{"compound": "tetragonal ordered Sn₀.₅Si₀.₅C", "space_group": "P4̄m2", "system": "ε_biax = +3% in the (110) plane, all other strains zero", "method": "DFT-PBEsol", "⟨d_NN⟩ [Å]": 2.022, "shortest Si–X distance (X in the first shell) [Å]": 1.967, "maximum first-shell Si–neighbour separation r_max [Å]": 1.967}
{"compound": "trigonal ordered GeS₀.₅Se₁.₅", "space_group": "P3m1", "method": "DFT (LDA)", "formation enthalpy [eV atom⁻¹]": -0.2}
{"compound": "Cu6MnO4", "space_group": "P42/nmc", "method": "PBE+U", "atomic volume [Å³/atom]": 13}
{"compound": "zinc-blende aluminum monophosphide", "method": "PET-OMAD-S (machine-learned potential)", "transverse elastic wave velocity in the polycrystal [km s⁻¹]": 4.271, "Debye characteristic temperature from elastic data [K]": 517.9, "experiment": "Debye temperature = 687 K (300 K)"}
{"compound": "NaGa2", "space_group": "I4/mmm", "method": "MACE-MPA-0 (machine-learned potential)", "remark": "doubtful: it relaxed to a cell whose proportions differ from the given one's by over 8%", "atomic volume [Å³/atom]": 21}
{"compound": "tetragonal Pb4 Se5 Sn1", "space_group": "I4/mmm", "method": "DFT-PBE", "atomic volume [Å³/atom]": 30}
{"compound": "tetragonal Ce1 Ni2 Si2", "space_group": "I4/mmm", "system": "cell parameters taken from CeNi₂As₂", "method": "PW91", "DOS within ~0.2 eV of E_F [states/eV per atom]": 1.585}
{"compound": "tetragonal ordered In₀.₂Ga₀.₈P", "space_group": "I4̄", "method": "PBEsol0", "calculated E_g^dir [eV]": 3.102}